First-principles data

crystal	symmetry	case	theory	remark	result
InGaZnO<sub>4</sub> with an amorphous structure	-	Zn atom (bonded to 3 O; 3.94 Å from the defect) at an O vacancy (charge +2; the missing O was bonded to 3 In; nearest metals In at 2.1 Å, In at 2.2 Å, In at 2.4 Å, Ga at 3.2 Å and In at 3.3 Å)	DFT (r2SCAN)	such values missed their lab check; a learned potential made the glass	⁶⁷Zn quadrupolar coupling constant C_Q 52.8 MHz; quadrupole asymmetry parameter η 0.33
gaseous Se(NH2)(NHtBu)	-	name: amido(tert-butylamido)selenium	PBE0-D3(BJ)//ωB97X-D3(BJ)	not checked against measurements; the ion is at best metastable	adiabatic ionisation potential (AIP) 7.25 eV; adiabatic electron affinity -0.10 eV; vertical detachment energy of the anion 1.43 eV
β-Si3N4(0001) with 6.0 NH2 and 6.0 NH per nm²	-	reaction N-H* + Sb(NMe2)3 → N-Sb(NMe2)2* + HNMe2 (first ligand exchange), 1.50 nm² cell	r2SCAN+rVV10	-	QTAIM (Bader) charge of the reacting H atom at the transition state 0.49 e; QTAIM (Bader) charge of the reacting Sb atom at the transition state 1.62 e
otherwise clean Si<sub>0.5</sub>Ge<sub>0.5</sub>(001)-(2×1) coherently strained to Si (−2.0% strain)	-	reaction SbH2* → SbH* + H* (decomposition of an adsorbed fragment; the group's H moves to a surface Si atom that is three or more bonds from its site, and its Sb atom bonds to a surface Ge atom that is two bonds from its site) at the two atoms of one dimer (Si-SbH2 and Si-H), cell cross-section 2.36 nm² parallel to the surface	r2SCAN+rVV10	a bare dimer is flat rather than buckled in some state; a state with two lone dangling bonds may have a lower, spin-polarized form; one random arrangement of the alloy	d_H-Si (new bond, final state) 1.49 Å; d_Sb-Ge (new bond, final state) 2.77 Å
O-vacancy defect near the interface of an amorphous HfO<sub>2</sub> film on amorphous Al<sub>2</sub>O<sub>3</sub>	-	0.1 Å into the amorphous Al2O3 from interface 1, total charge +2, reaction: H in the O vacancy + H on a nearby anion → the vacancy + H2	HISS	one path at one site in one model; the vacancy has moved by the end; not checked against measurements	back-reaction barrier, E<sub>b</sub>,rev 1.43 eV; reaction energy -0.91 eV
amorphous GeO2	-	one N2 molecule, at one cell's lowest site, centred 2.77 Å from the nearest atom of the undisturbed glass, closest contact N to O 2.85 Å	PBE0-D3(BJ) on r2SCAN+rVV10 geometries	not checked against measurements; a learned potential made the glass	solution energy (relative to the free gas, negative if bound) -0.17 eV
amorphous ternary oxide containing indium and gallium in a mole ratio of 2 to 1	-	O atom (bonded to 2 In and 2 Ga; 2.85 Å from the defect) at an O vacancy holding two H (charge 0; as two H on metals; the missing O was bonded to 1 In and 2 Ga; nearest metals Ga at 1.9 Å, Ga at 2.0 Å, In at 2.5 Å, In at 3.1 Å and In at 3.3 Å)	HSE06 on r2SCAN geometries	such values missed their lab check; a learned potential made the glass	electric quadrupole coupling constant C_Q of the O-17 nucleus -2.66 MHz
bare Mo(110) slab	-	surface Mo atom (bonded to 10 Mo, and to N of the adsorbate; 0.1 Å above the adsorbate-free surface's top heavy atom) beside intact adsorbed HNEtMe, coverage 0.89 × 10¹⁴ cm⁻²	RPBE ΔSCF on r2SCAN+rVV10 geometries	its lab check passed, but had no case like this	Mo 3d5/2 binding energy (referenced to the Fermi level, calibrated to one measured line) 227.80 eV; Mo 3d5/2 relative binding energy (substrate line set to zero) -0.09 eV
c-boron nitride	-	Co<sub>B</sub>, charge -1, spin 3/2, about Td symmetry, nucleus: Co with 4 N at 1.82 Å, part of the defect and with the most spin	DD-PBE0 on HSE06 geometries	-	local spin population from Voronoi analysis 2.392 electrons
monoclinic hafnium oxide	P2<sub>1</sub>/c	V<sub>O</sub>–S<sub>O</sub> center, charge -1, spin 1/2, on the O site with 3 Hf at a mean 2.08 Å and the O site with 3 Hf at a mean 2.08 Å, about C1 symmetry, nucleus: S with 4 Hf at 2.37 to 3.03 Å and 1 O at 2.72 Å, part of the defect, 2.37 Å from the atom with the most spin	hybrid DFT (HSE06)	this charge is never the stable one; the isotropic part lacks core polarization	³³S HFC tensor principal component (smallest in magnitude) -1.83 MHz; principal component of A(³³S) with the second-largest magnitude -3.50 MHz; sulfur-33 hyperfine interaction principal value of greatest magnitude -4.21 MHz
layered hexagonal phase of GaN containing strontium at 4.17% and zirconium at 4.17% of the cation sites, constrained to stay flat	-	stress-free, Ga<sub>44</sub>Sr<sub>2</sub>Zr<sub>2</sub>N<sub>48</sub> SQS supercell, one configuration	r2SCAN+rVV10	-	effective coordination number of nitrogen 3.5; average bond distance of N to its bonded neighbors 1.957 Å
α-cristobalite SiO<sub>2</sub>(101) with a single-silanol density of 4.9 nm⁻²	-	reaction O-WF5* + glycol → O-WF4(OCH2CH2OH)* + HF (co-reactant's ligand exchange; following O-H* + WF6 → O-WF5* + HF; the grafted W is bonded to one O of the surface), calculated in a cell of 1.63 square nanometers	r2SCAN+rVV10	-	highest occupied orbital energy E<sub>HOMO</sub> of the reacted slab (vacuum level at zero, any gaseous product desorbed) -7.82 eV; lowest unoccupied orbital energy of the slab on the vacuum scale after the step, once any gaseous product has left -4.12 eV; μ<sub>after</sub> − μ<sub>before</sub> for the surface in this step (per cell, outward component, without any gaseous product) 0.53 e Å